DFT results

Zn2SeO [#115] / AM05 / volume 16.4 Å³/atom